Computed values

optB86b-vdW run on rock salt RbH(110) slab, film thickness 4.2 Å finished: ionization energy = 3.39 eV
GGA-PBEsol run on MgO(110) slab, film thickness 22.5 Å finished: ionization energy = 4.75 eV; vs expt.: MgO (Fm-3m): ionisation energy = 9.1 eV (UPS)
PBE0@PBE run on C3Si(11-20) slab [R3m, No. 160], film thickness 5.7 Å finished: ionization energy = 5.93 eV
rev-vdW-DF2 run on chalcopyrite GaAgS2(110) slab [I-42d, No. 122], film thickness 8.2 Å finished: ionization energy = 6.15 eV
GGA-PBE run on BaCdPF [P4/nmm], (100) surface, 10.9 Å film finished: ionization energy = 3.71 eV
WC run on BN, sheet finished: ionization energy = 5.89 eV
HSE06@PBE run on Mo2SeS3 [Cm, No. 8], sheet, 1-layer slab finished: ionization energy = 5.77 eV
GGA-PBE run on HfO2, (001) film, about 8 Å thick finished: ionization energy = 5.22 eV